Simulation summary

Formula & Case & Theory & Remark & log10 of the site-normalised net rate (s⁻¹) at 150 °C, parallel reactions not considered & log10 of the site-normalised net rate (s⁻¹) at 250 °C, parallel reactions not considered & log10 of the site-normalised net rate (s⁻¹) at 350 °C, parallel reactions not considered \\
\hline
amorphous SiO$_2$ with 4.1×10¹⁴ OH/cm² & reaction [CH2O3S]H* + RuO4 → [CH2O3S]ORuO2(OH)* at a full inhibitor layer of methanesulfonic acid (bound by MeSO3H + OH* → CH3SO3* + H2O; 3.4 per nm²), A = 1.45 nm², P = 10 Pa & transition-state theory on HSE06-D3(BJ)//r2SCAN+rVV10 & not checked against measurements; an unconfirmed saddle; one patch of a glass that a learned potential made; the slab has a lower form; with estimated vibrations & -10.2 & -8.2 & -6.9 \\